First-principles data

According to HSE, Te2SeO7 (space group Pmn21) has a calculated band-gap energy of 4.5 eV. According to r²SCAN, Ti3TaC2 (space group R-3m) has a volume per atom of 13 Å3/atom. According to r2SCAN+rVV10, EuHfF7 (space group P2_1, monoclinic) has a modulus of rigidity (G) of 29 GPa and a modulus of elasticity of 67 GPa. According to derived from r2SCAN and from AFQMC on cohesion (with the RPA's size correction), LiSi2N3 (space group Cmc2_1, orthorhombic) has a cohesive energy per unit volume (AFQMC) of 0.5798 eV/Å³. At the r²SCAN level, Ba6Pd3Au (space group P21/m) shows a volume per atom of 39 Å3/atom. At the r²SCAN level, SrMo6S8 (space group R-3) shows a D_calc of 5.25 g cm⁻³, an energy above the lowest-energy combination of other phases of -40 meV/atom, a cohesive energy (E_coh) of 5.00 eV atom⁻¹ and a total DOS at the Fermi energy of 0.36 per eV per atom. At the r²SCAN level, L21 Pd2MnIn shows a D_calc of 9.80 g cm⁻³, an energy above the lowest-energy combination of other phases of -4 meV/atom, a cohesive energy (E_coh) of 4.02 eV atom⁻¹ and a total DOS at the Fermi energy of 0.41 per eV per atom. At the r²SCAN level, the (120) surface of MnAl3 (space group P-1) shows a surface energy per unit area of 1.2 J m-2. At the r²SCAN level, CuHg2GaS4 (space group I-4, tetragonal) shows a volume per atom of 22 Å3/atom. At the r²SCAN level, the (100) surface of Ho3Fe2Ge4 (space group C2/m) (another cut) shows a surface energy per unit area of 1.3 J m-2. At the r²SCAN level, Hf3Co4Si4 (space group Immm, orthorhombic) (ISPIN = 1) shows a ΔHf of -0.7 eV atom⁻¹. At the r2SCAN+DMFT at 600 K level, La5V2O12 (space group C2, monoclinic) shows a relative contribution of one type of magnetic ion to the states at the poorer band edge (DMFT) of 27 %. At the r²SCAN level, ScZnAl (space group Immm, orthorhombic) shows a D_calc of 4.29 g cm⁻³, an energy above the lowest-energy combination of other phases of 22 meV/atom and a total DOS at the Fermi energy of 0.56 per eV per atom. At the the RPA on formation and cohesion (on r2SCAN's orbitals) level, La3RuIn (space group Pm-3m) (remark: from fcc In) shows a RPA formation energy of -0.11 eV atom⁻¹. According to HSE06+D3, TlAg2GaSe4 (space group I-4) has a volume per atom of 26 Å3/atom. According to r2SCAN+rVV10, the (023) surface of Sm4AlSe2 (space group Cmcm) has a WF of 3.2 eV.